First-principles data

According to r²SCAN+rVV10, lone zirconium atom on a free-standing one-layer 1T-HfSe$_{2}$ membrane with two Se vacancies, one in each face and as near each other as possible (where it lands) has a Bader charge of Zr of 0.65 e, a shortest Zr-Se distance of 2.60 Å and a shortest Zr-Hf distance of 2.95 Å.